First-principles data

When tetragonal ordered Zn0.5Cd0.5S (space group I-42d) is calculated with r²SCAN (remark: without LO-TO splitting), the maximum zone-center phonon frequency (no LO-TO splitting) is 316 cm^-1.